First-principles data

## cubic W [Im-3m], in shear on (110) along [001], other stresses relaxed
r2SCAN meta-GGA results
strain energy at 1.4% shear strain: 1.5 meV atom⁻¹
strain energy at 3.5% shear strain: 9.5 meV atom⁻¹
strain energy at 7% shear strain: 36.7 meV atom⁻¹
strain energy at 10.5% shear strain: 81.2 meV atom⁻¹
strain energy at 14% shear strain: 140.7 meV atom⁻¹
strain energy at 17.5% shear strain: 211.9 meV atom⁻¹

## In3AlAs4 [P-43m], Sb on In's site, an ordered alloy
r²SCAN+rVV10 with HSE06 band edges results
remark: such peaks were too low in GaN
peak photon energy emitted if hole capture by the +1 charge state is radiative: 0.45 eV

## D022 Al3Hf(112) with one adsorbed O atom per cell, 116 Å² surface cell
r²SCAN + Boltzmann transport results
remark: this method missed its lab check on pure metals
drift-momentum loss fraction 1 − p on electron scattering (specular = 0): 0.806
one surface's contribution to (ρ − ρ_0)d in a thick film, averaged over all current directions: 21.37 μΩ cm nm
Δρ·d per surface, thick-film limit, I ∥ [11-1]: 25.01 μΩ cm nm
Δρ·d per surface, thick-film limit, I ∥ [1-10]: 17.71 μΩ cm nm
diffuse scattering cross section per defect: 11.8 Å²
increase in ρt over the clean surface, normalized to 1 defect per nm²: 3.12 μΩ cm nm

## reaction [Al(H2O)6]³⁺ + C4H2O4²⁻ ⇌ [Al(C4H2O4)(H2O)4]⁺ + 2 H2O in aqueous solution, ligand, in any protonation state: maleate
LC-ωPBE-D3(BJ)/SMD//B3LYP-D4 with no outer waters results
remark: the same calculation in ωB97M-V/SMD missed its lab check; the method's mean absolute error on like measurements is 8.8 log units
lg K for complex formation at 25 °C: 21.9

## aqueous oxidation of the Si-Si bond of Si(SiH3)(OH)2-SiH3 (a cluster model of silicon) by H2O2 with F⁻, 3 further explicit waters, etchant at 1 mol/L, its parts already together, multistep oxidation
ωB97M-V/SMD//B3LYP-D4 results
remark: this method missed its lab check
ΔG of the reactant complex vs. separated reactants (25 °C): 8.7 kJ mol⁻¹
ΔG(INT) vs. separated reactants (adduct, 25 °C): 50.4 kJ mol⁻¹
free energy of the second transition state (formation of the Si-O bond, cleavage of the Si-Si and O-O bonds and 2 hydrogen transfers) with respect to the isolated reactants at 25 °C: 58.6 kJ mol⁻¹
free energy of the product complex with respect to the isolated reactants at 25 °C: -540.6 kJ mol⁻¹

## AlClF2(ads) on RhAl(110) with Al/Rh termination
detailed balance with unit sticking on optB88-vdW//rev-vdW-DF2 results
remark: the same calculation in rev-vdW-DF2 missed its lab check on binding energies; some starts fell apart, so it may be short-lived
log10(k_des/s⁻¹) at 200 °C: -4.0
log10(k_des/s⁻¹) at 300 °C: -0.4
log10(k_des/s⁻¹) at 400 °C: 2.1

## Si on Ti's site in a stack of monoclinic HfO2(001) between Ti3AlC(001) electrodes, in the electrode's outer plane at interface 1, at a site bonded to 4 Al + 1 C + 1 O, 7.5×10¹³ per cm²
DFT (PBEsol) results
remark: one site in one model; includes another atom's leaving its site; the oxide holds a little charge at the Fermi level; only its sign was checked against measurements
electron injection barrier shift (positive = EWF increase): 0.05 eV

## antipolar Pbca polymorph of Hf0.5Zr0.5O2 co-substituted with aluminum (3.12% of metal sites) and gallium (3.12% of metal sites) and compensated by oxygen vacancies (1.56% of oxygen sites), stress-free, one quasi-random Hf15Zr15AlGaO63 cell
r²SCAN+rVV10 results
remark: not checked against measurements
relative energy with respect to the ferroelectric Pca2_1 phase: -4.5 meV per formula unit

## gas-phase reaction SnMe3Et → SnHMe3 + C2H4
PBE0-D3(BJ) results
absolute wavenumber of the transition state's imaginary normal mode: 887 cm⁻¹
TS C-H bond distance (cleaving bond): 1.740 Å
TS Sn-C bond distance (cleaving bond): 2.520 Å
forming Sn-H bond length in the transition state: 1.946 Å

## gas-phase dissociation GaMe2(hfac) → GaMe2 + hfac, hfac: hexafluoroacetylacetonato
B2GP-PLYP-D3(BJ)//ωB97X-D3(BJ) results
remark: not checked against measurements
BDE(0 K): 5.14 eV

## a-HfO2 slab with 6.7 surface OH per nm², reaction OH* + EtOH → OEt* + H2O (EtOH = ethanol), 1.19 nm² cell
r²SCAN+rVV10 results
remark: one patch of a glass that a learned potential made
length of the new Hf-O bond in the product: 2.01 Å

## wurtzite AlN with Mg on 25% of the cation sites and Ta on 12.5% of the cation sites, (0001) film at -3% biaxial strain, one quasi-random Al30Mg12Ta6N48 cell
r2SCAN meta-GGA results
remark: not checked against measurements
unit-cell edge length a: 3.125 Å
lattice parameter c: 5.190 Å